Calculated properties

crystal & symmetry & system & theory & remark & result \\
\hline
(0001) face of AlN with three quarters of its outermost aluminum atoms bound to NH2 and the remainder to NH3 & - & surface N atom (bonded to 3 H and Al; donating an H bond to F, donating 2 H bonds to N; level with the adsorbate-free surface's top heavy atom) beside reacted XeF2 (split into Xe (with no bond to the surface), F (with no bond to the surface) and F (on Al)), surface concentration Γ = 1.00 nm⁻² & r2SCAN on r2SCAN+rVV10 geometries & the slab has an unscreened polarization field; other products may be lower & Bader charge of N (ground state) -1.50 e; Bader charge of N (with the core hole, counting its charge) -1.45 e \\
gaseous ZnMe(CH2SiMe3)⁻ & - & doublet, anion of: methyl(trimethylsilylmethyl)zinc & ωB97X-D3(BJ) & more diffuse functions might bind the anion more; the ion is at best metastable & Hirshfeld charge on the Zn atom -0.02 e; Hirshfeld charge on the methyl ligand -0.42 e; Hirshfeld charge on the trimethylsilylmethyl ligand -0.55 e; Hirshfeld spin population on the Zn atom 0.67; Hirshfeld spin population on the methyl ligand 0.15; Hirshfeld spin population on the trimethylsilylmethyl ligand 0.18 \\
monoclinic HfO4Zr & No. 7 & v(Hf) defect, spin-1/2 center of approximate C1 symmetry in the -1 charge state, polar o-phase, Hf and Zr ordered on alternate (001) planes & PBEsol on HSE06 geometries & the state is in doubt & net spin on all the Hf atoms 0.01 electrons; net spin on all the O atoms 0.99 electrons; net spin on all the Zr atoms 0.00 electrons \\
the reaction CH2NC* + O* → CHNC* + OH* on Ru(0001) & - & - & RPBE//rev-vdW-DF2 & not checked against measurements & reaction energy (each species adsorbed separately) 0.79 eV \\
a Si dangling bond (backed by two Ge and one O) with added H near the interface of HfO2/SiO2 on Si0.75Ge0.25(001) strained to Si & - & 0.4 Å into the Si0.75Ge0.25 from interface 4, the lower (001) face of Si0.75Ge0.25 against SiO2 & r2SCAN & one site in one model; a lower structure may be missing; the same calculation in HSE06 missed its lab check & passivation reaction energy (negative if exothermic) exchanging atoms with H2 molecules (Fermi level at mid-gap of Si0.75Ge0.25) -1.33 eV \\
amorphous In-Ga-Zn-O (In:Ga:Zn = 5:1:3) & - & Zn atom (bonded to 4 O; 3.85 Å from the defect) at interstitial H (charge -1; as a hydroxyl; nearest metals In at 2.5 Å, In at 2.6 Å, In at 2.6 Å, In at 2.7 Å and Zn at 3.4 Å) & r2SCAN & not checked against measurements; a learned potential made the glass; it may ionize in a larger cell; metals trap two of the electrons, and in HSE06 such forms are almost never as stable as charge +1; includes a lasting rearrangement of the glass; without the cell's charged background, about 0.2 eV higher per unit of positive charge; with the core hole its sign may differ & initial-state Zn 1s binding-energy shift (relative to its element's mean in the defect-free film) 0.03 eV; initial-state Zn 1s binding-energy shift (relative to the same atom without the defect) 0.01 eV \\
amorphous In-Ga-Zn-O (In:Ga:Zn = 4:1:1) & - & In atom (bonded to 5 O at 2.05 to 2.19 Å) (the lower in coupling of 2 such), defect-free, melt-quenched sample 4 & r2SCAN & such values missed their lab check, which had only other elements; a learned potential made the glass & quadrupole coupling C_Q of ¹¹⁵In -190 MHz; field-gradient asymmetry η 0.46 \\
vacancy-compensated In-doped Hf0.5Zr0.5O2 in the antipolar Pbca structure, 12.5% In on cation sites, 3.12% V_O on O sites & - & zero pressure, one Hf14Zr14In4O62 SQS & r2SCAN+rVV10 & not checked against measurements & energy relative to the polar Pca21 phase -13.1 meV per formula unit \\